First-principles data

rhombohedral PdSe (space group R3̄m), lattice parameters set to PtSe values; HSE06; computed band gap: 0.00 eV; vs experiment: PdSe (B34, P42/m): band gap 0.2 eV (polycrystal, thermal gap, n-type)
orthorhombic AlGa₄InN₆ (space group Cmmm), under uniaxial strain of +1.6% in the [001] direction, other dimensions fixed; evGW0@r²SCAN; computed band gap: 1.23 eV
Rb5AgO2Se (space group P4/mmm); DD-r²SCANH; computed band gap: 3.67 eV
trigonal N₆TiW₅ (space group P3m1); rev-vdW-DF2; computed band gap: 0.00 eV
rhombohedral Nb₂O₈Pb₃ (space group R3̄m); DD-r²SCANH; computed band gap: 4.69 eV; vs experiment: Nb2O8Pb3 (phase not stated): band gap 2.72 eV
Y3P2Bi (space group P-3m1); HSE06; computed band gap: 0.00 eV
tetragonal Nb₃Te₂ (space group I4/mmm), under uniaxial strain of +1.5% in the [110] direction, other dimensions fixed; vdW-DF2; computed band gap: 0.00 eV
NbPt (space group Pmma); vdW-DF-cx; computed band gap: 0.00 eV; vs experiment: NbPt (phase not stated): band gap 0 eV (a metal, no gap)
orthorhombic Bi₂CoFeO₈ (space group Cmmm), ε_biax = +1.5% in the (100) plane; WC; computed band gap: 0.00 eV
Y2W (space group I4/mmm), at 4 GPa; HSE06; computed band gap: 0.00 eV
tetragonal B₂MgNi₂ (space group I4/mmm); PBEsol+DMFT; computed band gap: 0.00 eV
half-Heusler CoSbV, tetrahedral spin order; HSE06 (remark: doubtful); computed band gap: 0.35 eV